Simulation summary

clean Ir(100) surface after uptake of 3.4 I atoms/nm², reaction I(g) → I(surface), simulation cell with a 1.18 nm² cross-section parallel to the surface by r2SCAN+rVV10 (remark: this method missed its lab check) -> cumulative average reaction energy up to this coverage, starting from zero -3.72 eV
amorphous multicomponent oxide with In, Ga and Zn cations in a mole ratio of 1:2:1, O atom (bonded to 2 In and 1 Zn; 3.14 Å from the defect) at interstitial H (charge -1; as H on metal; nearest metals Zn at 1.7 Å, Ga at 1.9 Å, Zn at 2.4 Å, Ga at 2.5 Å and In at 3.4 Å) by LAK on r2SCAN geometries (remark: such values missed their lab check; a learned potential made the glass; usually not the lowest form at this charge) -> ¹⁷O quadrupole coupling constant (C_Q) -3.62 MHz
amorphous multicomponent oxide with In, Ga and Zn cations in a mole ratio of 2:3:1, Ga atom (with a share of the trapped electrons; neighbours O at 1.88, 1.90 and 2.02 Å; nearest metal Ga at 2.44 Å; 1.7 Å from the defect) at an O vacancy (charge 0; the missing O was bonded to 2 Ga and 1 Zn; nearest metals Ga at 1.6 Å, Ga at 1.7 Å, Zn at 2.7 Å, Ga at 3.4 Å and Zn at 3.5 Å) by r²SCAN (remark: not checked against measurements; a learned potential made the glass; with the core hole its sign may differ) -> initial-state Ga 1s core-level binding energy shift relative to the Ga average in the defect-free film 0.47 eV, Ga 1s binding energy shift without final-state effects, relative to the same atom in the absence of the defect 0.06 eV
single Nb atom adsorbed on Os(0001) by GGA-PBEsol (remark: the same calculation in r2SCAN+rVV10 missed its lab check on barriers) -> Ed (hopping, easiest direction) 0.531 eV
an extra Ni atom in amorphous SiO2 of ordinary density, built by bond switching, mean over cells' lowest sites by r²SCAN (remark: not checked against measurements; the glass is a bond-switching model) -> E(2+/+) - E_VBM 1.53 eV, E(+/0) - E_VBM 3.68 eV, E(0/-) - E_VBM 5.06 eV
CuAl2 (I4/mcm, #140), isolated 3.11 nm thick (110) slab, ordered hydrogen adsorption at 4.9 atoms/nm² on the upper face of a slab of 29 atomic planes, each side ending in Al initially 1.35 Å from the Al plane beneath, conduction along [1-1-1] at 300 K by r²SCAN (remark: not checked against measurements) -> Sharvin conductance per width GSh/W at a Fermi-level offset of -0.2 eV 26.9 G₀/nm, Sharvin conductance per width GSh/W at a Fermi-level offset of -0.1 eV 27.4 G₀/nm, Sharvin conductance per width GSh/W at a Fermi-level offset of +0.1 eV 26.3 G₀/nm, Sharvin conductance per width GSh/W at a Fermi-level offset of +0.2 eV 26.3 G₀/nm
surface step H2O* + Cl* → HCl* + OH* on an Mo(321) slab carrying 7.2 preadsorbed Cl atoms per nm², 1.11 nm² of surface per periodic cell by optB88-vdW//rev-vdW-DF2 (remark: not checked against measurements) -> reaction energy relative to isolated adsorbed species, without coadsorbate interactions 0.66 eV
aqueous cleavage of the Ge-Ge bond of GeH2-Ge on an edge of a ten-atom cage cut from germanium and capped with H, as on a (100) face (a cluster model of germanium) by water, in pure water, 3 extra waters treated explicitly, direct reaction without adduct formation, not the most favorable pathway found by LC-ωPBE-D3(BJ)/SMD//B3LYP-D4 (remark: this method missed its lab check; rough, as a constrained structure stands in for a saddle; ωB97M-V's barriers for Ge and SiGe are far above those from measured etch rates) -> largest free energy barrier at 25 °C measured from the reactants or any preceding minimum 193.4 kJ mol⁻¹